First-principles data

1. SiMe3Cl adsorbed on fluorinated rutile GeO2(110), with 5.6 terminal F and 5.6 bridging F per nm², associative (non-dissociative) adsorption at 0.93 nm⁻²: r2SCAN+rVV10 shortest non-bonded adsorbate Cl to surface F distance 3.09 Å, largest Si-Cl bond length change upon adsorption 0.011 Å